Crystal	Space group	System	Method	Result
CaC2-type CeC$_{2}$	-	-	rev-vdW-DF2	N(E) within ~0.2 eV of E$_{F}$ 1.726 states/eV per atom; mean Fermi speed 1.533 10⁵ m/s
TaPtCuZn(110) slab	F-43m	4.3 Å film	r2SCAN+D3(BJ)-ATM+SOC	N(E) within ~0.2 eV of E$_{F}$ 0.767 states/eV per atom
LaFeSn3	I4mm	(100) surface, 4.7 Å film	PBEsol	N(E) within ~0.2 eV of E$_{F}$ 0.840 states/eV per atom; electron spin polarization in an energy window around E$_{F}$ -60.06 %; largest single-site spin moment (m$_{max}$) 2.470 μ_B
TaCuGe(001) slab	Pnma	3.7 Å film	r2SCAN	N(E) within ~0.2 eV of E$_{F}$ 0.661 states/eV per atom
HfPdNiAl	P63mc	(11-20) surface, 10.4 Å film	r2SCAN+rVV10	N(E) within ~0.2 eV of E$_{F}$ 0.600 states/eV per atom
NbSiSe	P4/nmm	sheet, 3 layers	r2SCAN	N(E) within ~0.2 eV of E$_{F}$ 0.384 states/eV per atom
Co$_{3}$Pt$_{2}$Al	P4/mmm	-	BLYP	N(E) within ~0.2 eV of E$_{F}$ 1.217 states/eV per atom; electron spin polarization in an energy window around E$_{F}$ -61.35 %; largest single-site spin moment (m$_{max}$) 1.837 μ_B
Ta$_{4}$WMn$_{5}$(101) slab	P4/mmm	11.8 Å film	HSE12	N(E) within ~0.2 eV of E$_{F}$ 0.252 states/eV per atom
ScRuPtSn(100) slab	I-4m2	8.6 Å film	r2SCAN	N(E) within ~0.2 eV of E$_{F}$ 0.441 states/eV per atom
TaRh2Al	P4/mmm	(110) surface, 4.1 Å film	PBEsol	N(E) within ~0.2 eV of E$_{F}$ 0.768 states/eV per atom
ZrCoGa$_{2}$(001) slab	Cmcm	9.5 Å film	LDA	N(E) within ~0.2 eV of E$_{F}$ 0.562 states/eV per atom
HfTi3Pd2	P4mm	(110) surface, 6.6 Å film	PBEsol	N(E) within ~0.2 eV of E$_{F}$ 1.599 states/eV per atom
CdSnZn$_{2}$Te$_{4}$	C2/m	-	PBEsol	N(E) within ~0.2 eV of E$_{F}$ 0.171 states/eV per atom
CaPd2Sn	P63/mmc	(10-10) surface, 7.9 Å film	r2SCAN	N(E) within ~0.2 eV of E$_{F}$ 0.433 states/eV per atom
ordered LaNiAs$_{0.5}$P$_{0.5}$	P-6m2	-	vdW-DF-C09	N(E) within ~0.2 eV of E$_{F}$ 0.495 states/eV per atom
Ni$_{2}$CuAl(100) slab	I4/mmm	3.7 Å film	r2SCAN	N(E) within ~0.2 eV of E$_{F}$ 0.591 states/eV per atom